compound, system, method, remark, "molecular adsorption energy, E(surface + molecule) − E(surface) − E(molecule) [eV]"
non-crystalline HfO2 with 6.7 surface OH groups per square nanometer, "tetrakis(dimethylamido)hafnium adsorbed on a full inhibitor layer of octylphosphonic acid (bound by OctPO3H2 + OH* → PC8H17O3* + H* + H2O; 5.0 per nm²), simulation cell cross-section 1.19 nm²", optB88-vdW//r²SCAN+rVV10, not checked against measurements; one patch of a glass that a learned potential made; the reference layer relaxed to a lower form, -0.83